Compound	Space group	System	Functional	Remark	Result	experiment
kagome iron germanide	-	-	DFT (PBEsol)	-	density of states within about 0.2 eV of the Fermi energy 0.794 states/eV per atom; DOS spin polarization near E_F -57.56 %; maximum local spin moment 1.356 μB	ordered moment 1.67 μB (hexagonal, for Fe, 4.2 K)
rhombohedral As₄Th₃	R3̄m	-	DFT (PBEsol)	-	density of states within about 0.2 eV of the Fermi energy 0.348 states/eV per atom; Hill-averaged shear modulus G_H 17.88 GPa; Hill-averaged Young's modulus 49.92 GPa; stiffness matrix element C11 112.7 GPa; stiffness matrix element C12 94.58 GPa; stiffness matrix element C13 69.95 GPa	-
orthorhombic AlCu₂Ni	Pmm2	keeping the IrNiCu₂ lattice	DFT (PBEsol)	-	density of states within about 0.2 eV of the Fermi energy 0.429 states/eV per atom; average electron speed at the Fermi level 5.625 10⁵ m/s; intraband plasma frequency ω_p (isotropic average) 6.299 eV; ρ_0λ averaged over transport directions 8.567 10⁻¹⁶ Ω m²	-
monoclinic SbSc₄Te₄	C2/m	-	DFT (PBEsol)	-	density of states within about 0.2 eV of the Fermi energy 0.325 states/eV per atom	-
La2AuAg3	Pmm2	at 2 GPa	DFT (PBEsol)	-	density of states within about 0.2 eV of the Fermi energy 0.864 states/eV per atom	-
cubic Co₈N	Fm3̄m	shear strain of +4.5% between the [001] and [110] directions	HSE06 hybrid DFT	doubtful: the cells may be in different spin or electronic states, so their differences needn't come from the stated change	density of states within about 0.2 eV of the Fermi energy 0.159 states/eV per atom; DOS spin polarization near E_F 36.01 %; maximum local spin moment 2.147 μB; strain energy -52.50 meV per atom; σ_shear 5.438 GPa	-
orthorhombic GeNbTi	Pmmn	keeping the TiMoGe lattice	DFT (PBEsol)	-	density of states within about 0.2 eV of the Fermi energy 0.736 states/eV per atom; intraband plasma frequency ω_p (isotropic average) 3.938 eV; ρ_0λ averaged over transport directions 12.34 10⁻¹⁶ Ω m²	-
RhPd5	P4/mmm	-1% biaxial strain in the (100) plane	rev-vdW-DF2	-	density of states within about 0.2 eV of the Fermi energy 2.041 states/eV per atom; strain energy 2.603 meV per atom; mean biaxial stress (tension positive) -2.829 GPa	-